Simulation summary

Crystal	System	Method	Remark	Electron affinity [eV]
BiInSe3	two-dimensional structure	r2SCAN meta-GGA	-	5.85
PbI2	sheet, -1% biaxial strain in its plane	TPSS	-	3.79
GeScSbTe4	two-dimensional structure	r2SCAN meta-GGA	doubtful	3.33
ZrSe2	sheet	HSE06 hybrid DFT	-	4.94
SnSc2Te4	two-dimensional structure	DFT-LDA	-	4.78
ordered ZrS0.5Se1.5	two-dimensional structure	DFT (PBE)	-	5.21
tungsten disulphide	two-dimensional structure, strained -0.75% along both in-plane axes	r2SCAN meta-GGA	-	3.88
lead(II) selenide	two-dimensional structure	r2SCAN meta-GGA	-	2.97
BiSbTe3	two-dimensional structure	PBE+D3	-	4.41
cadmium(II) iodide	two-dimensional structure, strained +4% along both in-plane axes	HSEsol	-	3.68
ordered W0.5Mo0.5S2	two-dimensional structure, uniaxially strained by -1% along a shortest lattice vector	revPBE	-	3.86
ordered W0.5Mo0.5O3	two-dimensional structure	r2SCAN meta-GGA	doubtful	8.04
ordered TlCl0.5I0.5	two-dimensional structure, strained +6% along both in-plane axes	rSCAN	doubtful	2.84
ZrSnS2Se2	two-dimensional structure, uniaxially strained by -1% along a shortest lattice vector	LAK	doubtful	6.17
Ge2S3Se	sheet	PBE+SOC	doubtful	5.57
gallium(II) selenide	two-dimensional structure	r2SCAN meta-GGA	-	3.59
ordered In0.5Ga0.5Se	two-dimensional structure, strained +4.8% along both in-plane axes	DFT (PBE)	-	5.05
ZrSSe	sheet	WC	-	5.19
Bi2SSeTe	two-dimensional structure	PBE+D3(BJ)	doubtful	4.60
germanium monoselenide	two-dimensional structure	DFT-LDA	-	3.53
BiAsSe2Te	two-dimensional structure, strained +1% along both in-plane axes	DFT-LDA	doubtful	5.42
InSe	sheet	PBE+D3(BJ)+SOC	-	4.35
ordered Mo0.25W0.75Se2	two-dimensional structure	HSEsol	-	3.52
WSSe	two-dimensional structure	r2SCAN meta-GGA	doubtful	4.22